Mo2Zn (P-3m1) was studied in hybrid DFT (HSE06), where its DOS near E_F (about ±0.2 eV) equals 0.261 states/eV per atom and its avg. Fermi velocity v_F equals 7.011 10⁵ m/s. Within DFT (LDA), a N substitutional on C (N_C) (next to 3 Hf and 3 Ta) in trigonal C2 Hf5 Ta1 (P3m1) (25% N-doped) is found to have a DOS near E_F (about ±0.4 eV) of 0.813 states/eV per atom. Within DFT (r2SCAN), a neutral Se monovacancy (V_Se) (site 2 of 2) in monoclinic Au1 Ga1 Se2 (Cc) (32-atom simulation cell) is found to have a theoretical largest energy gap near the Fermi level of 0.947 eV and a theoretical occupied-unoccupied gap of 0.947 eV. Within DFT (PBEsol), a (100) slab of tetragonal Au1 Cs2 H5 (I4mm) (6.2 Å slab) is found to have an E_vac − E_CBM of 1.29 eV. Within SevenNet-0 (machine-learned potential), monoclinic Ba3 S2 Se2 Sr3 Te2 (P2/m) is found to have a bulk modulus K of 37 GPa. Within DFT (LDA), tetragonal Co1 Mg2 Mn1 N2 Ni4 (I4/mmm) (remark: not the ground state) is found to have a theoretical bandgap energy of 0.00 eV. tetragonal Ca1 Ga1 Ir2 Si1 (P4/nmm) was studied in hybrid DFT (HSE06), where its DOS near E_F (about ±0.2 eV) equals 0.242 states/eV per atom. A Mg substitutional on Zn (Mg_Zn) (site 2 of 3) in orthorhombic Ag1 Al3 Y2 Zn4 (C222) (substitution level 1/12) was studied in hybrid DFT (HSE06) (remark: doubtful: it includes the strain energy of another functional's geometry), where its substitution energy E_sub equals 0.55 eV. Within r2SCAN+D3(BJ), an As substitutional on S (As_S) (next to 2 Mo and 1 V) in orthorhombic Mo2 S8 V1 Zr1 (Pmm2) (substitution level 1/16) is found to have a substitution energy E_sub of 1.88 eV. A neutral La monovacancy (V_La) (14-fold site) in orthorhombic Ir4 La3 P4 (Immm) (33-atom simulation cell) was studied in TM, where its DOS near E_F (about ±0.4 eV) equals 0.442 states/eV per atom. Within PET-OMat-S (machine-learned potential), a Ti substitutional on vanadium (Ti_V) (site 1 of 3) in tetragonal Mo1 Ru1 V6 (P4/mmm) (substitution level 1/24) is found to have a substitution energy E_sub of 0.23 eV. Within rev-vdW-DF2, an I substitutional on S (I_S) (next to 3 Mo) in hexagonal Mo1 S4 Ta1 (P-6m2) (substitution level 1/16) is found to have a DOS near E_F (about ±0.4 eV) of 0.399 states/eV per atom. Within hybrid DFT (HSE06), a neutral Ti monovacancy (V_Ti) in tetragonal C5 Hf1 Ti4 (I4/m) (40-atom simulation cell) is found to have a DOS near E_F (about ±0.4 eV) of 0.169 states/eV per atom. tetragonal Pd9 Ta2 V1 (P4/mmm) was studied in BEEF-vdW (remark: not the ground state), where its DOS near E_F (about ±0.4 eV) equals 0.882 states/eV per atom, its spin polarisation in the vicinity of the Fermi level equals 49.96 % and its largest single-site spin moment (m_max) equals 2.343 Bohr magnetons. Within DFT (PBEsol), a neutral S monovacancy (V_S) (site 1 of 2) in rhombohedral Cd5 S4 Se1 (R-3m) (30-atom simulation cell) is found to have a DOS near E_F (about ±0.4 eV) of 0.112 states/eV per atom. Within DFT (LDA), a (10-11) slab of rhombohedral Nb5 Ta2 (R-3m) (7.9 Å slab) (remark: doubtful: it includes the strain energy of another functional's geometry) is found to have a γ_surf of 2.75 J/m2. tetragonal Co1 Fe2 Mn2 (I4/mmm) was studied in DFT (PBEsol), where its DOS near E_F (about ±0.4 eV) equals 1.196 states/eV per atom, its spin polarisation in the vicinity of the Fermi level equals 17.87 % and its largest single-site spin moment (m_max) equals 2.546 Bohr magnetons. Within HISS, a neutral Ta monovacancy (V_Ta) (site 2 of 2) in trigonal Hf1 N4 Nb1 Ta2 (P3m1) (32-atom simulation cell) is found to have a DOS near E_F (about ±0.4 eV) of 0.194 states/eV per atom. Within DFT (PBEsol), the (010) surface of Nb8Ge (Fmmm) (9.7 Å film) is found to have a work function Φ of 4.08 eV. A (110) slab of cubic Ir1 Ru1 Sc1 Zr1 (F-43m) (4.5 Å slab) was studied in DFT (r2SCAN), where its γ_surf equals 1.98 J/m2. Within hybrid DFT (HSE06), Rh3Bi2S2 (I213) is found to have a DOS near E_F (about ±0.4 eV) of 0.395 states/eV per atom. Within rVV10, a free-standing 2D crystal of monoclinic palladium(II) selenite (C2/m) (2 ML) is found to have a theoretical minimum direct band gap of 0.473 eV. Within HISS, the (110) surface of Co3Pt4Cu (P4/mmm) (7.6 Å film) (remark: doubtful: the cells may be in different spin or electronic states, so their differences needn't come from the stated change) is found to have a work function Φ of 4.85 eV. Within DFT (r2SCAN), rhombohedral Al1 Cr2 O6 Sc1 (R3) is found to have a largest single-site spin moment (m_max) of 2.592 Bohr magnetons. A (11-20) slab of trigonal Al2 As3 In2 P1 (P3m1) (4.1 Å slab) was studied in hybrid DFT (HSE06), where its ionization potential equals 6.03 eV. orthorhombic Mo2 Re1 Ti5 (Pmm2) was studied in DFT (PBEsol), where its speed of sound (longitudinal, polycrystalline) equals 5.292 km/s, its polycrystalline shear wave velocity equals 2.456 km/s and its elastic-constant Debye temperature T_D equals 329.1 K. Within hybrid DFT (HSE06), NbCo3Al2 (P4/mmm) is found to have a DOS near E_F (about ±0.2 eV) of 0.347 states/eV per atom. Experimentally, Gd2O3 (bixbyite, Ia-3) has a band gap of 5.3 eV. Within hybrid DFT (HSE06), hexagonal gadolinium sesquioxide (P-3m1) is found to have a theoretical largest energy gap near the Fermi level of 5.270 eV, a theoretical occupied-unoccupied gap of 5.270 eV and a largest single-site spin moment (m_max) of 6.916 Bohr magnetons. A P substitutional on O (P_O) in rhombohedral Cs1 O3 Rb1 Sn2 (R-3m) (substitution level 1/12) was studied in DFT (r2SCAN), where its substitution energy E_sub equals 4.88 eV. Within r2SCAN+D3(BJ)+SOC, HfZr3Pd4Ge4 (Pm) is found to have a theoretical bandgap energy of 0.00 eV. A (100) slab of monoclinic Co2 Cu3 Pt2 (C2/m) (10.2 Å slab) was studied in hybrid DFT (HSE06) (remark: doubtful: it includes the strain energy of another functional's geometry), where its γ_surf equals 1.86 J/m2. A free-standing 2D crystal of monoclinic Ir1 Ni1 Se4 (C2/m) (thickness 1 layer) was studied in r2SCAN-L, where its work function Φ equals 5.27 eV.